Computed values

compound & system & method & remark & result \\
\hline
unsupported 12-cation-layer HfO$_{2}$ (011) slab cleaved from the monoclinic P21/c phase & clean surface & r²SCAN+rVV10 & not checked against measurements & spacing between cation layers 1 and 2 (counted from the surface, mean of both faces) 1.256 Å; spacing between cation layers 2 and 3 (counted from the surface, mean of both faces) 2.270 Å; spacing between cation layers 3 and 4 (counted from the surface, mean of both faces) 1.482 Å; spacing between cation layers 4 and 5 (counted from the surface, mean of both faces) 2.159 Å; spacing between cation layers 5 and 6 (counted from the surface, mean of both faces) 1.515 Å; spacing between cation layers 6 and 7 (counted from the surface, mean of both faces) 2.145 Å \\
free-standing ZrO$_{2}$ slab (parent phase: polar orthorhombic Pca21, orientation: (011), cation layers: 5) & polar axis ∥ c, adsorbate-free & r²SCAN+rVV10 & not checked against measurements; it may have no barrier to the lower form; only metastable & spacing between cation layers 1 and 2 (counted from the polarization's positive face) 1.392 Å; spacing between cation layers 2 and 3 (counted from the polarization's positive face) 1.979 Å; spacing between cation layers 3 and 4 (counted from the polarization's positive face) 1.884 Å; spacing between cation layers 4 and 5 (counted from the polarization's positive face) 1.552 Å \\